{"formula": "InGaZnO4 quenched into the amorphous state at 3 K ps⁻¹", "case": "Ga atom (bonded to 5 O; 3.79 Å from the defect) at interstitial H (charge -1; as H on metal; nearest metals In at 1.7 Å, Zn at 2.5 Å, Ga at 2.7 Å, Ga at 2.7 Å and Ga at 3.6 Å)", "xc": "DFT (r2SCAN)", "remark": "not checked against measurements; a learned potential made the glass; usually not the lowest form at this charge; includes a lasting rearrangement of the glass; without the cell's charged background, about 0.2 eV higher per unit of positive charge; with the core hole its sign may differ", "initial-state chemical shift of the Ga 1s binding energy from its mean in the defect-free film [eV]": -0.34, "Ga 1s binding energy shift in the initial-state approximation, relative to the same atom without the defect [eV]": -0.09}
{"formula": "CNH2 on the Si-terminated (10-12) surface of TaSi2", "xc": "optB88-vdW//rev-vdW-DF2", "remark": "the same calculation in rev-vdW-DF2 missed its lab check; the surface itself rearranges", "formation energy w.r.t. CH4(g) + NH3(g) + H2(g) [eV]": 1.11}
{"formula": "wurtzite-type Al0.75Sc0.25N containing Ti at 18.8% of cation sites and charge-balancing cation vacancies at 6.25% of cation sites", "case": "stress-free, one quasi-random Al24Sc12Ti9N48 cell", "xc": "r²SCAN+rVV10", "mean Z* of N normal to the c axis [e]": -2.88, "average cc component of the Born effective charge tensor of N [e]": -3.14}
{"formula": "the reaction Ti(CH3CH(CH3)O)(NH2)* → Ti(NH2)* + CH3CH(CH3)O* on N/Ti-terminated TiN(100)", "xc": "RPBE//rev-vdW-DF2", "remark": "this method puts whole depositions too far uphill", "reaction energy E_rxn, non-interacting separate adsorbates [eV]": 1.62}
{"formula": "(110)-oriented ZnF2 surface", "case": "ligand transfer F* + SiHCl(CH3)2 → Cl* + SiHF(CH3)2, which hands Cl to a top Zn atom (originally bonded to 5 F), 1.65 nm² cell", "xc": "HSE06-D3(BJ)//r²SCAN+rVV10", "remark": "r2SCAN+rVV10 missed its lab check on barriers", "reaction barrier with respect to the adsorbed reactant [eV]": 0.87, "transition-state energy relative to the separated reactants [eV]": -0.19, "reverse barrier from the adsorbed products [eV]": 0.83}
{"formula": "adsorbed H2 on Ru(0001) with preadsorbed Cl at 6.9 atoms/nm²", "case": "1.02 nm² cell", "xc": "optB88-vdW//rev-vdW-DF2", "remark": "the same calculation in rev-vdW-DF2 missed its lab check on clean surfaces", "E_ads (negative if bound) [eV]": -0.07}
{"formula": "one N atom replacing one O atom in amorphous In-Ga-Zn oxide (In:Ga:Zn atomic ratio 2:1:2)", "case": "at an O site originally bonded to Ga at 1.94 Å, Zn at 1.98 Å, Zn at 1.99 Å, In at 2.22 Å, Fermi level at the conduction band minimum, against ½N2 and ½O2", "xc": "hybrid DFT (HSE06)", "remark": "a learned potential made the glass; not checked against measurements, and a related check on crystals missed; one site in one model", "formation energy at charge -1 [eV]": 4.02}
{"formula": "amorphous Si3N4 film surface with NH2 and NH site densities of 4.3 and 4.3 nm⁻², respectively", "case": "reaction N-H* + MoOF4 → N-MoOF3* + HF at a full inhibitor layer of acetylacetone (enol) (bound by Hacac + NH2* → C5H7O2* + NH3; 3.4 per nm²), 1.16 nm² cell", "xc": "rev-vdW-DF2//r²SCAN+rVV10", "remark": "not checked against measurements; from a constrained structure, not a true saddle; its edge-sharing tetrahedra may be unusually reactive; one patch of a glass that a learned potential made; the slab has a lower form", "transition-state energy relative to the separated reactants [eV]": 0.83, "energy barrier with respect to the adsorbed state [eV]": 1.95, "inhibitor-induced shift in transition-state energy (inhibited minus uninhibited surface, each at its best site) [eV]": 1.42}
{"formula": "gas-phase reaction Al(CH2CHCH2)(N(CH3)2)2 → Al(N(CH3)2) + CH3N(CH3)CH2CHCH2", "xc": "ωB97M-V//PBE0-D3(BJ)", "remark": "this method missed its lab check on main-group barriers; the saddle lies below the separated products", "enthalpy of activation at 298 K for a single step [kJ mol⁻¹]": 173.7}
{"formula": "electron ionization of gaseous MnCl(CO)4 with neutral loss of MnCl(CO)3 to leave CO⁺ and 2 free electrons", "xc": "B2GP-PLYP-D3(BJ)//ωB97X-D3(BJ)", "remark": "not checked against measurements", "minimum energy thermochemically required for the reaction at 0 K [eV]": 15.20}
{"formula": "OH-terminated α-cristobalite SiO2(101) with 4.9 single Si-OH groups per nm²", "case": "band of the torsion of OH bonded to Hf (one mode per cell) at the reacting site before the step Hf-O-H* + ZrCl4 → Hf-O-ZrCl3* + HCl (earlier: HfCl4 binds at O-H and loses Cl as HCl, then H2O replaces the grafted group's Cl with OH, releasing HCl (three times)), 1.6 nm² cell", "xc": "r²SCAN+rVV10", "remark": "less sure, as it couples to atoms that were held", "fraction of the band's vibrational character from the assigned motion [%]": 79}
{"formula": "the gas-phase reaction Al(CH3)Br2 → Al(CH3)Br + Br", "xc": "a collision-limit estimate on ωB97M(2)//PBE0-D3(BJ) with Lindemann falloff", "remark": "not checked against measurements", "log10 of an upper bound on the rate constant in s⁻¹ at 300 °C, in 100 Pa of N2": -21.7}
{"formula": "gas-phase reaction GaMe2(NEtMe) → GaMe2 + NEtMe", "xc": "a collision-limit estimate on PBE0-D3(BJ)", "remark": "not checked against measurements", "upper bound on log10(k∞/s⁻¹) at 200 °C": -15.3, "upper bound on log10(k∞/s⁻¹) at 300 °C": -9.3, "upper bound on log10(k∞/s⁻¹) at 400 °C": -5.0}
{"formula": "amorphous indium gallium zinc oxide with an atomic ratio of In:Ga:Zn = 2:1:1", "case": "O atom (bonded to 1 In, 1 Ga and 1 Zn; 2.92 Å from the defect) at an O vacancy holding one H (charge -1; as H on metal; the missing O was bonded to 2 In and 2 Zn; nearest metals Zn at 1.5 Å, Zn at 2.1 Å, In at 2.5 Å, In at 2.5 Å and In at 2.9 Å)", "xc": "HSE06 on r²SCAN geometries", "remark": "such values missed their lab check; a learned potential made the glass; it may ionize in a larger cell; metals trap two of the electrons, and in HSE06 such forms are almost never as stable as charge +1; includes a lasting rearrangement of the glass", "C_Q(¹⁷O) [MHz]": 4.65}
{"formula": "Si-adsorbed fcc Al(111), 1 Si atom per simulation cell", "case": "111 Å² surface cell", "xc": "DFT (r2SCAN)", "remark": "not checked against measurements", "share of surface-reflected electrons that conserve k∥": 0.72, "electron band-switching probability on reflection": 0.05}
{"formula": "interstitial O in amorphous Ga-Zn-O with an Ga/Zn atomic ratio of 2/1", "case": "at a site where it rests at charge 0 as a peroxide ion, with O bonded to Ga at 1.92 Å, Zn at 1.96 Å, and O bonded to Ga at 1.87 Å", "xc": "HISS", "remark": "a learned potential made the glass; not checked against measurements, and a related check on crystals missed; a single hole may be bound too weakly; one site in one model; a lower form of another sort isn't counted", "effective correlation energy U_eff [eV]": -0.75}